DFT results

Calculations on HfAlS (P4/nmm) (on the lattice of HfGaS) with WC yield a DOS within ~0.2 eV of EF of 0.344 states/eV per atom.
Calculations on MgYPdAg (F-43m, No. 216) with PET-OMAD-S (machine-learned potential) yield a formation energy of -0.5 eV per atom.
With r²SCAN, we obtain for cubic cesium sodium iron chloride (shear strain of +0.75% between the [001] and [110] directions) a lowest Γ-point phonon frequency excluding acoustic modes (imaginary reported as negative) of 52.43 cm-1.
With SevenNet-l3i5 (machine-learned potential), we obtain for TaW2Ti (C2/m) a G_VRH of 47.13 GPa, a Young's modulus (Voigt–Reuss–Hill average) of 131.8 GPa, an isotropic Poisson ratio (VRH) of 0.399, a longitudinal acoustic velocity (polycrystalline average) of 4.345 km/s, a polycrystalline shear wave velocity of 1.782 km/s and a ΘD (elastic) of 235.0 K.